## tetragonal P42/nmc HfO2 with Lu substituting 6.25% of the cation sites and charge-compensating vacancies on 1.56% of the O sites, εxx = εyy = -2% referred to the polar phase's (111) plane, this phase's own lowest-energy orientation, one SQS realization, Hf30Lu2O63
r2SCAN results
remark: not checked against measurements; the tetragonal cell is distorted, and is tetragonal only on average
shortest pseudocubic lattice parameter: 5.081 Å
middle pseudocubic lattice parameter: 5.096 Å
longest cell edge in the pseudocubic setting: 5.233 Å

## antipolar orthorhombic (Pbca) HfO2 with Y on 12.5% of the cation sites and compensating vacancies on 3.12% of the O sites, clamped to the polar phase's (111) plane at +2% biaxial strain, in its own lowest orientation, one quasi-random Hf28Y4O62 cell
LDA results
remark: not checked against measurements
shortest pseudocubic lattice parameter: 5.045 Å
middle pseudocubic lattice parameter: 5.101 Å
longest cell edge in the pseudocubic setting: 5.207 Å

## antipolar orthorhombic Pbca HfO2 with an erbium cation fraction of 6.25% and a compensating oxygen-vacancy concentration of 1.56% of O sites, εxx = εyy = 0% referred to the polar phase's (001) plane, this phase's own lowest-energy orientation, one SQS realization, Hf30Er2O63
PBEsol results
remark: not checked against measurements
shortest pseudocubic lattice parameter: 5.032 Å
middle pseudocubic lattice parameter: 5.058 Å
longest cell edge in the pseudocubic setting: 5.240 Å

## Ca,Nb co-doped antipolar orthorhombic Pbca ZrO2 with 3.12% Ca and 6.25% Nb on the cation sites, 0 GPa, Zr29Nb2CaO64 quasirandom supercell, single configuration
PBEsol results
remark: not checked against measurements
shortest pseudocubic lattice parameter: 5.018 Å
middle pseudocubic lattice parameter: 5.072 Å
longest cell edge in the pseudocubic setting: 5.246 Å

## P42/nmc ZrO2 containing 3.12 cation% Sr, compensating O vacancies on 1.56% and further uncompensated O vacancies on 3.12% of the O sites, 0 GPa, Zr31SrO61 quasirandom supercell, single configuration
HSE06 results
remark: not checked against measurements; the tetragonal cell is distorted, and is tetragonal only on average
shortest pseudocubic lattice parameter: 5.098 Å
middle pseudocubic lattice parameter: 5.108 Å
longest cell edge in the pseudocubic setting: 5.189 Å

## Na-doped m-Hf0.5Zr0.5O2 (P21/c), 6.25 cat% Na, with 4.69% compensating O vacancies, 0 GPa, Hf15Zr15Na2O61 quasirandom supercell, single configuration
PBEsol results
remark: not checked against measurements
shortest pseudocubic lattice parameter: 5.125 Å
middle pseudocubic lattice parameter: 5.187 Å
longest cell edge in the pseudocubic setting: 5.302 Å

## Sr,Ta co-doped antipolar orthorhombic Pbca ZrO2 with 6.25% Sr and 12.5% Ta on the cation sites, 0 GPa, Zr26Ta4Sr2O64 quasirandom supercell, single configuration
PBEsol results
remark: not checked against measurements
shortest pseudocubic lattice parameter: 5.036 Å
middle pseudocubic lattice parameter: 5.087 Å
longest cell edge in the pseudocubic setting: 5.259 Å

## antipolar orthorhombic (Pbca) Hf0.5Zr0.5O2 with Sc on 12.5% of the cation sites and compensating vacancies on 3.12% of the O sites, clamped to the polar phase's (001) plane at +2% biaxial strain, in its own lowest orientation, one quasi-random Hf14Zr14Sc4O62 cell
r²SCAN+rVV10 results
remark: not checked against measurements
shortest pseudocubic lattice parameter: 4.957 Å
middle pseudocubic lattice parameter: 5.145 Å
longest cell edge in the pseudocubic setting: 5.320 Å

## Ba,Mo co-doped antipolar orthorhombic Pbca HfO2 with 3.12% Ba and 3.12% Mo on the cation sites, 0 GPa, Hf30BaMoO64 quasirandom supercell, single configuration
LDA results
remark: not checked against measurements
shortest pseudocubic lattice parameter: 4.969 Å
middle pseudocubic lattice parameter: 5.021 Å
longest cell edge in the pseudocubic setting: 5.191 Å

## P42/nmc tetragonal ZrO2 containing 9.38% lanthanum and 9.38% vanadium on the metal sites, 0 GPa, Zr26La3V3O64 quasirandom supercell, single configuration
LDA results
remark: not checked against measurements; the tetragonal cell is distorted, and is tetragonal only on average
shortest pseudocubic lattice parameter: 5.082 Å
middle pseudocubic lattice parameter: 5.114 Å
longest cell edge in the pseudocubic setting: 5.149 Å

## Mg-W co-doped m-Hf0.5Zr0.5O2 (P21/c), 6.25 cat% Mg and 6.25 cat% W, 0 GPa, Hf14Zr14Mg2W2O64 quasirandom supercell, single configuration
r2SCAN results
remark: not checked against measurements
shortest pseudocubic lattice parameter: 5.118 Å
middle pseudocubic lattice parameter: 5.176 Å
longest cell edge in the pseudocubic setting: 5.300 Å

## antipolar Pbca Hf0.5Zr0.5O2 co-doped with 6.25% Al on the cation sublattice and 3.12% F on the anion sublattice, 0 GPa, Hf15Zr15Al2O62F2 quasirandom supercell, single configuration
PBEsol results
remark: not checked against measurements
shortest pseudocubic lattice parameter: 4.996 Å
middle pseudocubic lattice parameter: 5.052 Å
longest cell edge in the pseudocubic setting: 5.201 Å

## Sr/Nb co-doped orthorhombic Pbcn Hf0.5Zr0.5O2 with 6.25% Sr and 12.5% Nb on the cation sites, 0 GPa, Hf13Zr13Nb4Sr2O64 quasirandom supercell, single configuration
r²SCAN+rVV10 results
remark: not checked against measurements
shortest pseudocubic lattice parameter: 5.010 Å
middle pseudocubic lattice parameter: 5.170 Å
longest cell edge in the pseudocubic setting: 5.551 Å

## Al,V co-doped antipolar orthorhombic Pbca ZrO2 with 3.12% Al and 3.12% V on the cation sites, 0 GPa, Zr30AlVO64 quasirandom supercell, single configuration
r2SCAN results
remark: not checked against measurements
shortest pseudocubic lattice parameter: 5.027 Å
middle pseudocubic lattice parameter: 5.081 Å
longest cell edge in the pseudocubic setting: 5.241 Å

## Zn-doped m-Hf0.5Zr0.5O2 (P21/c), 3.12 cat% Zn, with 1.56% compensating O vacancies, εxx = εyy = +2% referred to the polar phase's (111) plane, this phase's own lowest-energy orientation, one SQS realization, Zr16Hf15ZnO63
r²SCAN+rVV10 results
remark: not checked against measurements
shortest pseudocubic lattice parameter: 4.961 Å
middle pseudocubic lattice parameter: 5.113 Å
longest cell edge in the pseudocubic setting: 5.318 Å